4H-SiC (P6$_3$mc), P atom occupying a C lattice site neighboring a F atom occupying a C lattice site, 4H polytype, charge state +1, S = 1/2, both on quasi-cubic C sites, approximately C1 symmetry by DD-PBE0 on HSE06 geometries => total net spin on carbon atoms 0.25 electrons, total net spin on fluorine atoms 0.06 electrons, total net spin on phosphorus atoms 0.02 electrons, total net spin on silicon atoms 0.67 electrons
C (Fd-3m), substitutional Sc dopant, net charge 0, electron spin 1/2, roughly Cs local symmetry by DD-PBE0 on HSE06 geometries => total net spin on carbon atoms 0.88 electrons, total net spin on scandium atoms 0.12 electrons
monoclinic ZrO$_2$ (P2$_1$/c), Sc atom occupying a Zr lattice site neighboring a C atom occupying an O lattice site, charge state +1, S = 1, O site with 3 Zr neighbors at 2.09 Å on average, approximate C1 symmetry by DD-PBE0 on HSE06 geometries => total net spin on carbon atoms 1.18 electrons, total net spin on oxygen atoms 0.51 electrons, total net spin on scandium atoms 0.08 electrons, total net spin on zirconium atoms 0.23 electrons
α-quartz SiO$_2$ (P3$_2$21), K interstitial neighboring a C atom occupying an O lattice site, q = 0, S = 1/2, approximately C1 symmetry by PBEsol on HSE06 geometries => total net spin on carbon atoms 0.77 electrons, total net spin on potassium atoms 0.00 electrons, total net spin on oxygen atoms 0.18 electrons, total net spin on silicon atoms 0.05 electrons
bixbyite In$_2$O$_3$, F atom occupying an O lattice site neighboring a C atom occupying an O lattice site, q = 0, S = 1/2, approximately C1 symmetry by r2SCAN on HSE06 geometries (remark: this charge is never the stable one) => total net spin on carbon atoms 0.67 electrons, total net spin on fluorine atoms 0.01 electrons, total net spin on indium atoms 0.08 electrons, total net spin on oxygen atoms 0.24 electrons
beta-Si3N4 (P63/m), C on Si's site next to Hf on Si's site, charge -1, spin 1/2, about Cs symmetry by DD-PBE0 on HSE06 geometries => total net spin on carbon atoms 0.63 electrons, total net spin on hafnium atoms 0.03 electrons, total net spin on nitrogen atoms 0.22 electrons, total net spin on silicon atoms 0.12 electrons
Si2N2O (Cmc21), C on N's site next to P on Si's site, charge +1, spin 1/2, about C1 symmetry by DD-PBE0 on HSE06 geometries => total net spin on carbon atoms 0.80 electrons, total net spin on nitrogen atoms 0.09 electrons, total net spin on oxygen atoms 0.07 electrons, total net spin on phosphorus atoms 0.02 electrons, total net spin on silicon atoms 0.02 electrons